First-principles data

| Crystal | Case | Method | Remark | net Mo deposition per ALD cycle at 200 °C [atoms/nm²] | net Mo deposition per ALD cycle at 300 °C [atoms/nm²] | net Mo deposition per ALD cycle at 400 °C [atoms/nm²] |
|---|---|---|---|---|---|---|
| thermal ALD of Mo on Mo(110) from MoO2Cl2, then CH3CH2OH | doses: 10 Pa for 2 s then 100 Pa for 10 s, with 5 s purges | a mean-field microkinetic model on optB88-vdW//rev-vdW-DF2 (worse than guessing on published processes) | this model missed its lab check; saturation is unsure, as dense layers rebuild the surface; no growth of Mo, with solid MoO2 favoured; that may be false, as this functional puts deposition too far uphill | 0.00 | 0.00 | 0.00 |